We ran rVV10+U on a V_Mn⁰ center in orthorhombic MnMg3O4 (Cmmm) (supercell of 32 atoms) and found that its net spin moment of the cell is 5 μB and its largest spin moment on one atom is 4.618 μB.
When a Cu_Mg center in trigonal MgCaS2O8 (P-3m1) (site fraction 1/6) is calculated with r2SCAN meta-GGA, the net spin moment of the cell is 1 μB and the largest spin moment on one atom is 0.742 μB.
When a Se_F center in tetragonal KBrF4 (potassium tetrafluorobromate(III)) (I4/mcm) (site fraction 1/16) is calculated with DFT-LDA, the net spin moment of the cell is 1 μB and the largest spin moment on one atom is 0.363 μB.
When Mg substituting for Cu in orthorhombic CuGeO3 (Pmma) (12.5% Mg) is calculated with rVV10 (remark: not the ground state), the net spin moment of the cell is 7 μB and the largest spin moment on one atom is 0.649 μB.